{"formula": "half-Heusler MnAuSb", "case": "Cr on the Mn site, 1 of 8 replaced", "xc": "PBEsol", "remark": "not the ground state", "substitution energy [eV]": 0.3}
{"formula": "HfTiN2", "sg": "#123", "case": "H on the N site (next to 4 Hf and 2 Ti), +2% (001) epitaxial strain, dopant fraction 1/16", "xc": "PBE", "remark": "doubtful: it includes the strain energy of another functional's geometry", "substitution energy [eV]": 3.0}